DFT results

Q: What does rVV10 give for Au₂Bi₂O₂SSe (P4mm)?
A: The formation energy is -0.6 eV/atom.

Q: What does PET-MAD-S 1.6 (machine-learned potential) give for the Nb-Re-Al compound Nb₆ReAl (Pm3̄)?
A: The formation energy is -0.2 eV/atom.